Computed values

TlBiS2 (C2/c) by r2SCAN+rVV10 -> density 7.23 g/cm³, cohesive energy 3.19 eV/atom
OsSi2AsP3 (Cmc21, #36) by r²SCAN -> density 5.78 g/cm³, cohesive energy 4.67 eV/atom
intermetallic Mn5PdGa3 (P-1, #2) by r²SCAN -> density 7.53 g/cm³, energy above competing phases 36 meV/atom, cohesive energy 3.46 eV/atom, states at Fermi level 0.44 per eV per atom
Cs2CaBr4 (cesium calcium bromide) (I4/mmm, #139) by r2SCAN+rVV10 -> density 3.68 g/cm³, energy above competing phases 8 meV/atom, cohesive energy 3.58 eV/atom
indium(I) chloride (R3m, #160) by r2SCAN+rVV10 -> density 3.91 g/cm³, energy above competing phases 131 meV/atom, cohesive energy 2.86 eV/atom; vs experimental value: InCl (P213): cohesive energy 2.95 eV per atom; InCl (phase not stated): density 4.19 g/cm³ (cubic)
Ni2BeSi2 (nickel beryllium silicide) (I4/mmm, #139) by r²SCAN -> density 5.58 g/cm³, energy above competing phases 245 meV/atom, cohesive energy 4.71 eV/atom, states at Fermi level 0.21 per eV per atom
Na3Mg2SbO6 (C2/m, #12) by r²SCAN -> density 4.23 g/cm³, energy above competing phases -39 meV/atom, cohesive energy 4.44 eV/atom
Li2NiBN (Cmcm, #63) by GGA-PBE -> density 3.12 g/cm³, energy above competing phases 135 meV/atom, cohesive energy 4.36 eV/atom, states at Fermi level 0.08 per eV per atom
SrMn2NiP2 (strontium manganese nickel phosphide) (P-3m1, #164) by r²SCAN -> density 5.27 g/cm³, cohesive energy 3.96 eV/atom, states at Fermi level 0.50 per eV per atom
alpha-lanthanum sulfide by r2SCAN+D4 -> density 4.97 g/cm³; vs experimental value: density 4.9 g/cm³ (α, pycnometry)
MnRhH3 (manganese rhodium hydride) (R-3c, #167) by r²SCAN -> density 6.68 g/cm³, energy above competing phases 13 meV/atom, cohesive energy 3.29 eV/atom, states at Fermi level 0.22 per eV per atom
Cu3FeSnS5 (copper iron tin sulfide) (Cm, #8) by r²SCAN -> density 4.54 g/cm³, energy above competing phases 38 meV/atom, cohesive energy 3.88 eV/atom
LiErS2 (lithium erbium sulfide) (R-3m, #166) by r2SCAN+rVV10 -> density 5.04 g/cm³, energy above competing phases -73 meV/atom
NaHg3O3Cl (R-3, #148) by r2SCAN+rVV10 -> density 7.85 g/cm³, cohesive energy 2.42 eV/atom
potassium nitrate (R3m, #160) by r²SCAN -> density 2.23 g/cm³, energy above competing phases -142 meV/atom, cohesive energy 3.89 eV/atom; vs experimental value: KNO3 (Pnma): cohesive energy 1804.1 kJ/mol (enthalpy of atomisation at 298.15 K); KNO3 (α, orthorhombic, G0_2, Pnma): density 2.109 g/cm³
NaCr2F6 (sodium chromium fluoride) (P-31c, #163) by GGA-PBE -> density 3.61 g/cm³, energy above competing phases 63 meV/atom, cohesive energy 4.35 eV/atom, states at Fermi level 0.25 per eV per atom